Zr3Mo on amorphous SiO2 / r2SCAN meta-GGA (remark: a learned potential made the glass) / effective work function 3.73 eV / work function of the parted electrode 3.27 eV / unrelaxed work of separation 3.13 J/m²
HfSiO4 with a Ta3W overlayer / r2SCAN meta-GGA (remark: a learned potential made the glass; this method failed a lab check: effective work function on HfO₂) / effective work function 4.20 eV